compound; symmetry; case; theory; shortest Cl-W distance [Å]; distance of Cl from the nearest ideal W site [Å]; length of Cl's hop [Å]
W; Im3̄m, #229; interstitial Cl diffusion, at the highest saddle for diffusion in three dimensions, Cl next to 5 W; DFT (r2SCAN); 2.13; 1.66; 1.12